{"formula": "TaAl", "sg": "I41/amd", "case": "(001) surface, 10.7 Å film", "xc": "optB88-vdW", "E_vac − E_F [eV]": 4.33}
{"formula": "cubic Ba2PoMnO6 (110) surface", "sg": "Fm-3m", "case": "8.7 Å film", "xc": "GGA-PBEsol", "remark": "not the ground state", "E_vac − E_F [eV]": 4.02}
{"formula": "orthorhombic ScTi3 (001) surface", "sg": "Cmcm", "case": "9.3 Å film", "xc": "TM", "E_vac − E_F [eV]": 4.12}
{"formula": "orthorhombic Ta2Al3 (100) surface", "sg": "Fdd2", "case": "9.1 Å film", "xc": "r²SCAN", "E_vac − E_F [eV]": 4.25}